DFT results

| Formula | Symmetry | Theory | Electron density of states mass [m_e] | Effective density of conduction states at 300 K [per cm³] | Distance to the next conduction band [eV] | Hole mass [m_e] | Hole density of states mass [m_e] | Effective density of valence states at 300 K [per cm³] |
|---|---|---|---|---|---|---|---|---|
| Rb2SiH4 | P21/m | DFT (r2SCAN) | 1.4 | 4.3e+19 | 0.00 | 2.1 | 2.8 | 1.1e+20 |